Q: What does r2SCAN give for Sc4RuPt3(100) surface [P4/mmm] (terminated by 4 Sc, with RuPt3 beneath)?
A: The work function is 3.57 eV.

Task: estimate the r2SCAN result for Ti4NiC2(010) surface [Cmcm] (terminated by 2 Ti, with Ti beneath).
Answer: work function 3.75 eV

Task: estimate the r2SCAN result for Ca4RhAg(11-1) surface [C2/c] (Ca-terminated, with Ca beneath).
Answer: work function 2.62 eV

Q: What does r2SCAN give for HfZr2NiRh2Al3(011) surface [Amm2] (Al-terminated, with ZrNiAl, Al, Rh and Zr beneath)?
A: The work function is 4.13 eV.

Task: estimate the r2SCAN result for Co7Ni(110) surface [Fm-3m] (Co3Ni-terminated, with 4 Co beneath).
Answer: work function 4.43 eV

Q: What does r2SCAN give for the (0001) surface of HoCuPb [P63mc] (ending in half a plane of Ho over Pb)?
A: The work function is 2.81 eV.

Q: What does r2SCAN give for tetragonal La4310(101) surface (O-terminated, with NiO, O and La beneath)?
A: The work function is 4.18 eV.

Task: estimate the r2SCAN+rVV10 result for SrSnP(110) surface [P4/nmm] (SrSnP-terminated, with SrSnP beneath).
Answer: work function 3.65 eV

Q: What does r2SCAN give for Zr2CuSb3(001) surface [P-4m2] (Sb-terminated, with Zr beneath)?
A: The work function is 4.66 eV.

Q: What does r2SCAN give for ordered Sn0.25Ge0.75(001) surface [P-4m2] (Sn-terminated, with Ge beneath)?
A: The work function is 4.34 eV.

Task: estimate the r2SCAN result for HfAl2Ge(112) surface [I4/mmm] (HfAl2Ge-terminated, with HfAl2Ge beneath).
Answer: work function 4.31 eV

Task: estimate the r2SCAN result for Hf4CN3(210) surface [Pm-3m] (Hf2N2-terminated, with Hf2CN beneath).
Answer: work function 2.58 eV

Task: estimate the r2SCAN result for GdAl3(10-11) surface [R-3m] (terminated by half a layer of GdAl, with Gd beneath).
Answer: work function 3.31 eV

Task: estimate the r2SCAN result for CoNi5(001) surface [P4/mmm] (Ni-terminated, with Co beneath).
Answer: work function 4.58 eV

Task: estimate the r2SCAN result for NdCoGe3(001) surface [I4mm] (Ge-terminated, with Nd beneath).
Answer: work function 4.57 eV

Task: estimate the r2SCAN result for PtSnTe(100) surface [P213] (SnTe-terminated, with 2 Pt beneath).
Answer: work function 4.62 eV